Simulation summary

According to r²SCAN, a Zr substitutional on Yb (Zr_Yb) in YbPdTl in No. 157 (substituted fraction x = 1/9) has a substitution energy of 0.95 eV.

According to rVV10, NbW3Se6Te2 in No. 156 has a density of states within about 0.4 eV of the Fermi energy of 0.288 states/eV per atom.

At the GGA-PBEsol level, Pt4Pd5Zn in No. 47 shows a θD from elastic constants of 270.8 K.

At the GGA-PBEsol level, neutral Zr on the Cu site (Zr_Cu) in Zr2CuTe4 in No. 227 (supercell of 28 atoms) shows a density of states within about 0.4 eV of the Fermi energy of 0.637 states/eV per atom.